Simulation summary

GeSi3 [P-6m2] was studied in GGA-PBEsol, where its mean atomic volume equals 20.6 Å3/atom.
Within GGA-PBEsol, HgPbSe2 [P-4m2] is found to have a mean atomic volume of 33.6 Å3/atom.